We ran DFT-r2SCAN on YPt3Ge in P4mm and found that its phonon-limited resistivity at 300 K is 18.4 μΩ cm.
When SrZnPt2Sn in I-4m2 is calculated with DFT-r2SCAN, the phonon-limited resistivity at 300 K is 15.5 μΩ cm.
We ran DFT-r2SCAN on Mo2RuAl3 in P6_3/mmc and found that its phonon-limited resistivity at 300 K is 43.1 μΩ cm.
We ran DFT-PBEsol on ScHfZn4 in P4/mmm and found that its phonon-limited resistivity at 300 K is 17.8 μΩ cm.
We ran DFT-r2SCAN on HfAgGa2 in P4/mmm and found that its phonon-limited resistivity at 300 K is 14.1 μΩ cm.
When BaMg2ZnGa in I4mm is calculated with DFT-r2SCAN, the phonon-limited resistivity at 300 K is 27.8 μΩ cm.
When Mo4CoP in I422 is calculated with DFT-PBEsol, the phonon-limited resistivity at 300 K is 102.3 μΩ cm.
When TiNb2AlC2 in P6_3/mmc is calculated with DFT-PBEsol, the phonon-limited resistivity at 300 K is 20.6 μΩ cm.
When AlB2-type hafnium diboride in P6/mmm is calculated with DFT-r2SCAN, the phonon-limited resistivity at 300 K is 5.0 μΩ cm. Measurements on it find a resistivity of 8.8 μΩ cm (293 K).
We ran DFT-PBEsol on RhCu2Al3 in Cmmm and found that its phonon-limited resistivity at 300 K is 9.1 μΩ cm.
When CaSc2Au3 in P4/mmm is calculated with DFT-r2SCAN, the phonon-limited resistivity at 300 K is 22.8 μΩ cm.
When Ti2CN in Pnnm is calculated with DFT-r2SCAN, the phonon-limited resistivity at 300 K is 52.6 μΩ cm.
When BaAl2AgGe in I4mm is calculated with DFT-PBEsol, the phonon-limited resistivity at 300 K is 23.1 μΩ cm.
When TiNbTaN3 in Cm is calculated with DFT-r2SCAN, the phonon-limited resistivity at 300 K is 44.3 μΩ cm.
When IrPt3 in Cmmm is calculated with DFT-PBEsol, the phonon-limited resistivity at 300 K is 11.7 μΩ cm.
We ran DFT-r2SCAN on RuPdAl2 in Fm-3m and found that its phonon-limited resistivity at 300 K is 7.7 μΩ cm.